## NbTaO5 in Pmm2, no. 25, neutral Cu in an interstitial position, 28-atom cell, from the pure elements
PET-OMat-S (machine-learned potential) results
ΔE_f: 1.47 eV

## NbTaC2 in R-3m, no. 166, neutral H in an interstitial position, 28-atom cell, from the pure elements
DFT (PBE) results
remark: doubtful: it includes the strain energy of another functional's geometry
ΔE_f: 1.91 eV

## CoNb4P in P4/mcc, no. 124, neutral Co vacancy defect, 24-atom cell, from the pure elements
DFT (PBE) results
ΔE_f: 2.67 eV

## NaCuAs in P63/mmc, neutral Cu-on-Na antisite, 24-atom cell, from the pure elements
PET-MAD-S 1.6 (machine-learned potential) results
ΔE_f: 2.03 eV

## zirconium(IV) nitride in I-43d, no. 220, neutral Zr vacancy defect, 28-atom cell, N-rich
MACE-MPA-0 (machine-learned potential) results
ΔE_f: 4.42 eV

## HfZrN2 in I41/amd, neutral N vacancy, 32-atom cell, from the pure elements
PET-OMAD-S (machine-learned potential) results
ΔE_f: 3.27 eV

## GaCuSSe in Cc, no. 9, neutral S vacancy defect, under +0.75% of biaxial strain in the (001) plane ({001} on the underlying tetragonal axes), 32-atom cell, from the pure elements
DFT (PBE) results
ΔE_f: 2.53 eV

## Fe3Mo in P6_3/mmc, no. 194, neutral Mo vacancy defect, 24-atom cell, Mo-rich
DFT (PBEsol) results
ΔE_f: 3.63 eV

## Sn2GeSi in P3m1, no. 156, neutral Li in an interstitial position, 36-atom cell, from the pure elements
DFT (PBE) results
ΔE_f: -0.24 eV

## GaInAs2 in R3m, no. 160, neutral As vacancy defect (next to 1 Ga and 3 In), 32-atom cell, from the pure elements
DFT (PBE) results
ΔE_f: 2.08 eV

## PdRuSi4 in R-3m, no. 166, neutral H in an interstitial position, 24-atom cell, from the pure elements
LAK results
remark: doubtful: it includes the strain energy of another functional's geometry
ΔE_f: 0.11 eV

## BiSb3Te6, neutral Te-on-Sb antisite (site 1 of 3) in a sheet, 20-atom cell, from the pure elements
PET-OMat-S (machine-learned potential) results
ΔE_f: 0.87 eV

## TiHf4C2N3 in Cm, no. 8, neutral N vacancy defect (site 1 of 3), 30-atom cell, from the pure elements
SevenNet-0 (machine-learned potential) results
ΔE_f: 3.52 eV

## Mo3B2 in P4/mbm, no. 127, neutral interstitial B, 30-atom cell, B-rich
r2SCAN+D3(BJ) results
ΔE_f: 3.09 eV

## Ga2InAs3 in Cm, no. 8, neutral In vacancy defect, under +0.8% of biaxial strain in the (10-10) plane ({211} on the underlying cubic axes), 24-atom cell, from the pure elements
r2SCAN meta-GGA results
remark: doubtful: it includes the strain energy of another functional's geometry
ΔE_f: 3.23 eV

## AlInN2 in R-3m, no. 166, neutral Li in an interstitial position, under -0.5% of biaxial strain in the (0001) plane (on the ordered crystal's own axes), 28-atom cell, from the pure elements
DFT (PBE) results
remark: doubtful: it includes the strain energy of another functional's geometry
ΔE_f: 3.51 eV

## spinel magnesium gallate in Fd-3m, no. 227, neutral Mg vacancy defect, 28-atom cell, from the pure elements
PBE+D3(BJ) results
remark: doubtful: it includes the strain energy of another functional's geometry
ΔE_f: 9.15 eV

## MgCd3Zn2S6 in P3m1, neutral Zn vacancy (site 2 of 2), 36-atom cell, from the pure elements
DFT-LDA results
remark: doubtful: it includes the strain energy of another functional's geometry
ΔE_f: 4.15 eV

## germanium disulfide, neutral Ge vacancy defect in a sheet, 36-atom cell, S-rich
DFT (PBE) results
ΔE_f: 3.81 eV

## SrCuP in P63/mmc, neutral P vacancy, 24-atom cell, from the pure elements
MACE-MPA-0 (machine-learned potential) results
ΔE_f: 3.45 eV

## anticotunnite cesium selenide, neutral interstitial Se, 24-atom cell, Cs-rich
DFT (PBEsol) results
ΔE_f: 3.13 eV

## alpha-TeO2 in P41212, neutral F interstitial, 24-atom cell, Te-rich
DFT (PBEsol) results
ΔE_f: -0.17 eV

## sphalerite zinc selenide, neutral interstitial Zn, 32-atom cell, Se-rich
MACE-MPA-0+D3(BJ) (machine-learned potential) results
ΔE_f: 3.63 eV

## YN in F-43m, neutral N vacancy, 32-atom cell, Y-rich
rSCAN results
remark: doubtful: it includes the strain energy of another functional's geometry
ΔE_f: 0.85 eV

## ZrHfMg4O8 in C2/m, no. 12, neutral antisite Hf on the Mg sublattice (6-fold site), 28-atom cell, from the pure elements
rev-vdW-DF2 results
remark: doubtful: it includes the strain energy of another functional's geometry
ΔE_f: 1.53 eV

## Ru6NbTa in P4/mmm, no. 123, neutral Ru vacancy defect (next to 4 Nb and 8 Ru), 32-atom cell, from the pure elements
DFT-LDA results
ΔE_f: 2.54 eV

## SnSiS2Se2 in Pm, no. 6, neutral S vacancy defect (next to 2 Si and 1 Sn), 24-atom cell, from the pure elements
PBE+D3(BJ) results
ΔE_f: 1.51 eV

## hexagonal tungsten carbide in P-6m2, no. 187, neutral W vacancy defect, under +0.5% of biaxial strain in the (0001) plane, 36-atom cell, W-rich
DFT (PBE) results
ΔE_f: 6.31 eV

## HfZr2TiSi4 in Pm, neutral Si interstitial, 32-atom cell, from the pure elements
r2SCAN+D3(BJ)-ATM results
ΔE_f: 4.07 eV

## LiH2N in C2, no. 5, neutral N vacancy defect, 32-atom cell, from the pure elements
DFT (PBEsol) results
ΔE_f: 3.20 eV

## Nb3Ta2CN4 in Cm, no. 8, neutral Nb vacancy defect (next to 3 C and 3 N), 30-atom cell, from the pure elements
MACE-MPA-0 (machine-learned potential) results
ΔE_f: 3.15 eV

## SnSi4C5 in Cm, neutral C-on-Si antisite (site 1 of 4), 30-atom cell, from the pure elements
PET-OMat-S (machine-learned potential) results
ΔE_f: 3.75 eV